Calculated properties

Cu at the bcc W Σ9 (114)[11̄0] symmetric tilt GB, solute on the W site 2.0 Å away from the interface plane, boundary area of 0.85 nm² per solute atom
functional: DFT (r2SCAN)
remark: this method missed its lab check
segregation energy from substitutional solution in bulk tungsten (negative when the solute is bound): -0.53 eV